First-principles data

melt-quenched amorphous InGaZnO<sub>4</sub> (quench rate 3 K/ps), O atom (bonded to 1 In, 1 Ga and 1 Zn; 3.19 Å from the defect) at an O vacancy holding one H (charge -1; as H on metal; the missing O was bonded to 3 In; nearest metals In at 1.9 Å, In at 1.9 Å, In at 2.0 Å, Zn at 2.9 Å and Ga at 3.5 Å)
functional: LAK on r2SCAN geometries
remark: such values missed their lab check; a learned potential made the glass; metals trap two of the electrons, and in HSE06 such forms are almost never as stable as charge +1; includes a lasting rearrangement of the glass
nuclear quadrupole coupling constant C_Q of ¹⁷O: 4.31 MHz

Si<sub>0.5</sub>Ge<sub>0.5</sub>(100)-(2×1) precovered with 1 ML Cl (one per dimer atom), after adsorptive uptake of 19.6 O/nm², reaction O(g) → O(surface), 1.23 nm² surface cell
functional: rev-vdW-DF2//r2SCAN+rVV10
remark: r2SCAN+rVV10 missed its lab check on metals; a rebuilt layer, which a real surface needn't reach; one random arrangement of the alloy
avg. reaction energy, zero to current coverage: -6.84 eV

the reaction NiCp(NO)(g) + 2 SiH3N(CH3)2(g) → NiSi2(s) + 2 CH3NCH2(g) + 2 C2H2(g) + CO(g) + 9/2 H2(g) + 1/2 N2(g)
functional: r2SCAN+rVV10//rev-vdW-DF2
remark: this method missed its lab check, putting depositions too far uphill
ΔE<sub>rxn</sub> (electronic): 5.33 eV
Gibbs free energy of reaction at 200 °C and 1 bar partial pressure of each gas: -0.02 eV
Gibbs free energy of reaction at 300 °C and 1 bar partial pressure of each gas: -0.97 eV
Gibbs free energy of reaction at 400 °C and 1 bar partial pressure of each gas: -1.93 eV

amorphous HfO2 with 6.7 OH per nm², reaction O-H* + HfCp2Cl2 → O-Hf(C5H5)Cl2* + CpH (HfCp2Cl2 = dichlorobis(cyclopentadienyl)hafnium) at a full inhibitor layer of acetic acid (bound by AcOH + OH* → C2H3O2* + H2O; 6.7 per nm²), less one molecule per cell,, 1.19 nm² cell
functional: HSE06-D3(BJ)//r2SCAN+rVV10
remark: not checked against measurements; a surface atom is drawn up, over an unknown barrier; from a constrained structure, not a true saddle; one patch of a glass that a learned potential made; the true top may be higher
ΔE<sub>TS</sub> (vs. separated reactants): 0.81 eV
reaction barrier from the adsorbed state: 1.63 eV
shift of the transition-state energy by the inhibitor, inhibited less uninhibited surface, each at its best site: 1.64 eV

InP (F-43m), under a constant hydrostatic pressure of 4 GPa, in tension along [100], other stresses relaxed, stress and strain counted from the hydrostatic state
functional: DFT (r2SCAN)
H(ε = 15%) − H(ε = 0) in tension: 117.6 meV atom⁻¹
H(ε = 17.5%) − H(ε = 0) in tension: 162.1 meV atom⁻¹
H(ε = 20%) − H(ε = 0) in tension: 213.6 meV atom⁻¹
H(ε = 22.5%) − H(ε = 0) in tension: 271.8 meV atom⁻¹
H(ε = 25%) − H(ε = 0) in tension: 335.8 meV atom⁻¹

(110) surface of molybdenum with a 2×1 superstructure of oxygen in threefold hollows at half-monolayer coverage, C atom (bonded to 2 H, C and Ga; one of 3 alike) of intact adsorbed GaEt3, areal coverage of 0.89 per square nanometer
functional: r2SCAN on r2SCAN+rVV10 geometries
remark: at best metastable, as a reacted form is lower
Bader effective charge of carbon in the ground state: -0.33 e
Bader charge on C in the core-hole state, including the charge of the hole: -1.16 e
adsorbate Bader electron gain in the core-hole state (overstates charge transfer): 0.31
max–min spread in initial-state C 1s chemical shifts among like atoms: 0.32 eV

polar orthorhombic (Pca21) Hf<sub>0.5</sub>Zr<sub>0.5</sub>O<sub>2</sub> with Ba on 3.12% of the cation sites and compensating vacancies on 1.56% of the O sites, (001) layer strained biaxially by +1%, random alloy modelled by a single Zr<sub>16</sub>Hf<sub>15</sub>BaO<sub>63</sub> SQS, no domain walls, long axis as 1 and polarization direction as 3, fluorite taken as the nonpolar reference
functional: r2SCAN+rVV10
remark: not checked against measurements
elastic tensor component C<sub>44</sub>: 87 GPa
elastic tensor component C<sub>55</sub>: 79 GPa
elastic tensor component C<sub>66</sub>: 109 GPa

amorphous SiO<sub>2</sub> surface at a coverage of 4.1 OH per nm², Br atom (in Br2Hf; bonded to Hf; one of 2 alike) of the adsorbed product of the step O-H* + O-HfBr3* → (O)2HfBr2* + HBr (earlier: HfBr4 binds at O-H and loses Br as HBr), areal coverage of 0.69 per square nanometer
functional: PBEsol ΔSCF on r2SCAN+rVV10 geometries
remark: its lab check passed, but had no case like this; one small patch, and a learned potential made the glass; the surface is metastable, as it has a lower form; the product may have lower forms
Br 3d5/2 XPS binding energy referred to the vacuum level of the surface before adsorption and calibrated to a single measured peak: 75.52 eV

elementary step AlH(CH<sub>3</sub>)<sub>2</sub>Cl* + NiCl* → AlH(CH<sub>3</sub>)Cl* + Ni(CH<sub>3</sub>)Cl* on Al/Ni-terminated NiAl(110)
functional: optB88-vdW//rev-vdW-DF2
remark: this method puts whole depositions too far uphill
energy change of the surface reaction, each species adsorbed on its own: -0.69 eV

beta-carborundum, substitutional Mo on the Si site (MoSi), charge state 0, 2 unpaired spins, defect concentration 1e20 cm⁻³
functional: r2SCAN + T-matrix and Boltzmann transport
remark: this method missed its lab check; leaves out scattering by the defect's spin or reorientation; may not be converged in the phonon mesh
lattice thermal conductivity at room temperature with defect scattering from the mass difference only: 231 W/m·K
lattice thermal conductivity at room temperature with defect scattering from force-constant changes only: 314 W/m·K

surface reaction CH<sub>3</sub>NC(CH<sub>3</sub>)NCH_ads → CH<sub>3</sub>NC(CH<sub>3</sub>)NC_ads + H_ads on single-crystal Ni(111)
functional: r2SCAN+rVV10//rev-vdW-DF2
remark: the same calculation in rev-vdW-DF2 missed its lab check
activation energy from the adsorbed reactant: 0.64 eV

1 ML H(fcc)/Ru(0001), Ru atom (bonded to 4 O) of intact adsorbed RuO4, areal coverage of 0.99 per square nanometer
functional: r2SCAN+rVV10
remark: at best metastable, as a reacted form is lower
Ru-O bond length (min): 1.69 Å
d<sub>max</sub>(Ru–O): 1.78 Å
height above the topmost non-hydrogen atom of the adsorbate-free surface: 3.4 Å

the gas-phase protolysis Ni(CH2CHCH2)Cp + HI → NiCpI + CH3CHCH2
functional: ωB97X-D3(BJ)
r(Ni–C) of the reacting bond in the first reactant: 1.94 Å
Mayer bond order (MBO) of the reactive Ni–C bond in the first reactant: 1.96
Hirshfeld partial charge on the Ni atom of the first reactant: 0.10 e
reacting H-I bond distance in reactant 2: 1.61 Å
Mayer bond order in reactant 2 of the H–I bond involved in the reaction: 0.99

RhO(MeCp) adsorbed on Rh(211)
functional: optB88-vdW//rev-vdW-DF2
remark: the same calculation in rev-vdW-DF2 missed its lab check
E<sub>form</sub> using solid Rh and CH<sub>4</sub>, H<sub>2</sub>O and H<sub>2</sub> gases as references: 4.71 eV

amorphous In-Ga oxide (In:Ga = 2:1), In atom (bonded to 5 O and 1 H; to 6 O without the defect; 1.96 Å from the defect) at an O vacancy holding two H (charge +2; as one H on metal and a hydroxyl; the missing O was bonded to 3 In and 1 Ga; nearest metals In at 2.1 Å, Ga at 2.1 Å, In at 2.4 Å, In at 2.6 Å and In at 3.3 Å)
functional: LAK on r2SCAN geometries
remark: such values missed their lab check, which had only other elements; a learned potential made the glass; the sign means little, as η is near 1
¹¹⁵In NMR quadrupolar coupling parameter C_Q: 135 MHz

H atom elimination from CHF<sub>2</sub>CF<sub>2</sub> upon gas-phase electron capture to leave the C<sub>2</sub>F<sub>4</sub>⁻ anion, parent molecule: 1,1,2,2-tetrafluoroethyl radical
functional: CCSD(T)//ωB97X-D3(BJ)
remark: not checked against measurements
0 K thermochemical limit for the reaction: 2.20 eV